Q: What does HSE06 hybrid DFT give for a cobalt interstitial (Co_i) in cubic boron monoarsenide [No. 216] (q = +1, 2 unpaired spins) (remark: from a small supercell, whose images affect the defect strongly)?
A: The radial distance R of the 4 nearest B atoms from Co is 2.12 Å, the radial force constant kr between Co and each of its 4 nearest B neighbours is 3.4 eV/Å², the radial distance R of the 6 nearest As atoms from Co is 2.47 Å and the radial force constant kr between Co and each of its 6 nearest As neighbours is 4.8 eV/Å².

Task: estimate the r2SCAN+rVV10 result for the reaction O-H* + O-AlMe(OiPr)* → (O)2Al(OiPr)* + CH4 (later ligand exchange; following O-H* + AlMe2(OiPr) → O-AlMe(OiPr)* + CH4; the grafted Al is bonded to one O and one OH of the surface) on amorphous Ta2O5 with an areal OH density of 4.7 groups/nm² (lateral cell area of 1.27 nm²) (remark: one patch of a glass that a learned potential made).
Answer: d(H–C) at the TS (bond formed) 1.45 Å, d(Al–O) at the TS (bond formed) 1.88 Å, d(O–H) at the TS (bond cleaved) 1.22 Å, d(Al–C) at the TS (bond cleaved) 2.10 Å and lower bound on the size of the imaginary frequency along the reaction coordinate at the TS 1081 cm⁻¹

Q: What does r2SCAN ΔSCF on r2SCAN+rVV10 geometries give for a surface Ru atom (bonded to 6 Al and 4 Ru, and to 2 C of the adsorbate; 0.1 Å above the adsorbate-free surface's top heavy atom; one of 2 alike) beside intact adsorbed Pt(MeCp)Me3 on pristine RuAl(110) (coverage 1.00 × 10¹⁴ cm⁻²) (remark: its lab check passed, but had no case like this; partly dissociated, with a bond stretched by over 18%; at best metastable, as a reacted form is lower)?
A: The Ru 3d5/2 chemical shift referenced to the substrate's own Ru 3d5/2 line is 0.20 eV, the Ru 3d5/2 XPS shift due to initial-state effects, measured from the substrate's own peak is 0.14 eV and the final-state component of the Ru 3d5/2 CLS (referenced to the substrate line) is 0.06 eV.

Task: estimate the BEEF-vdW on rev-vdW-DF2 geometries result for an ordered monolayer of the silanetriol C6H8O3Si (O-H* + R-Si(OH)3 → O-Si(OH)2R* + H2O, R = phenyl) on α-quartz SiO2(10-10) with 7.6 vicinal silanols per nm² (2-molecule cell, 3.82 molecules/nm²) (remark: not checked against measurements; the silanes aren't cross-linked).
Answer: average reaction energy per adsorbate (uncoated surface and gas as reference, negative = favourable) -0.38 eV

Q: What does ωB97X-D3(BJ) give for the reactant complex of the gas-phase oxidative addition Rh(MeCp) + CH3OH → RhH(CH3O)(MeCp) (triplet state)?
A: The ΔS(298 K, 1 bar) relative to separated reactants is -139.6 J/(mol K), the net charge of the first reactant fragment from Hirshfeld population analysis is -0.17 e and the fragment spin population of reactant 1 is 1.95.

Task: estimate the DFT (PBEsol) result for Rh_5/m-ZrO2(-111) (clean surface) (unreacted adsorbed state) (remark: the same calculation in r2SCAN+rVV10 missed its lab check).
Answer: ΔE(upright or heaped − flat-lying) -1.56 eV

Task: estimate the transition-state theory on RPBE//r2SCAN+rVV10 result for the reaction O-H* + TiI4 → O-TiI3* + HI (first ligand exchange) on hydroxylated α-Al2O3(0001), with 15.3 bridging OH per nm² (1.37 nm² cell) (remark: r2SCAN+rVV10 missed its lab check on barriers; a higher saddle may lie on the way; this method's largest rise lies between other states).
Answer: decadic logarithm of the rate of passage over the barrier (s⁻¹ per empty site) starting from gas at 1 Torr and 300 °C -10.5 and decadic logarithm of the rate of passage over the barrier (s⁻¹ per empty site) starting from gas at 1 Torr and 400 °C -8.9

Task: estimate the binary-encounter-Bethe (BEB) theory on G0W0 levels//ωB97X-D3(BJ) result for gaseous Ta(NMe2) (name: (dimethylamido)tantalum) (remark: not checked against measurements).
Answer: peak total electron-impact ionisation cross-section 16.4 Å² and E(σ_max) for electron-impact ionization 60 eV

Q: What does rev-vdW-DF2 give for monolayer H-MoTe2 on a monolayer of polar Ga2Te3 isostructural with α-In2Se3 (2×2 on √3×√3 cells, rotated by 30°, the polar layer strained to fit, the polar layer's dipole away from H-MoTe2, which lies on its sixfold side) (remark: not checked against measurements; rough, as the gap is nearly or fully closed)?
A: The valence band maximum with respect to the top-surface vacuum level is -5.025 eV and the CBM energy referenced to the top-surface vacuum level is -4.988 eV.

Q: What does r2SCAN + harmonic transition-state theory give for a threefold-coordinated N with a dangling bond (bonded to two Ga and one Al) near SiO2/Al0.25Ga0.75N interfaces on polar Al0.25Ga0.75N faces (0.8 Å into the Al0.25Ga0.75N from interface 2, the N face, (000-1), of Al0.25Ga0.75N against SiO2, total charge 0, reaction: N-H + H′2 → N-H′ + HH′) (remark: one path at one site in one model; only H's modes are counted; no tunnelling; not checked against measurements)?
A: The H/D KIE for the forward step at 125 °C is 2.4, the H/D KIE for the forward step at 400 °C is 2.3, the kinetic isotope effect on the reverse rate constant, kH/kD, at 125 °C is 2.4 and the kinetic isotope effect on the reverse rate constant, kH/kD, at 400 °C is 2.3.

Q: What does r2SCAN ΔSCF on r2SCAN+rVV10 geometries give for a surface O atom (bonded to H and 2 Mg, and to Si of the adsorbate; donating an H bond to Cl; 0.3 Å above the adsorbate-free surface's top heavy atom; one of 2 alike) beside reacted SiH2Cl2 (split into SiH2 (on O) and 2 × Cl (with no bond to the surface)) on hydroxylated (111)-oriented MgO slab with 13.1 bridged OH groups per nm² (coverage 1.09 × 10¹⁴ cm⁻²) (remark: its lab check passed, but had no case like this; other products may be lower)?
A: The BE(O 1s) relative to E_vac of the surface prior to adsorption (single-line experimental calibration) is 535.01 eV, the O 1s chemical shift referenced to the substrate's own O 1s line is 2.78 eV, the O 1s XPS shift due to initial-state effects, measured from the substrate's own peak is 2.56 eV and the final-state component of the O 1s CLS (referenced to the substrate line) is 0.22 eV.

Task: estimate the binary-encounter-Bethe (BEB) theory on G0W0 levels//ωB97X-D3(BJ) result for gaseous TiCp(OMe) (name: (cyclopentadienyl)(methoxo)titanium) (remark: not checked against measurements).
Answer: electron collisional ionisation rate coefficient in a Maxwellian plasma with kT_e = 2 eV 1.4e-15 m³/s, electron collisional ionisation rate coefficient in a Maxwellian plasma with kT_e = 3 eV 7.5e-15 m³/s, electron collisional ionisation rate coefficient in a Maxwellian plasma with kT_e = 5 eV 3.7e-14 m³/s and electron collisional ionisation rate coefficient in a Maxwellian plasma with kT_e = 10 eV 1.6e-13 m³/s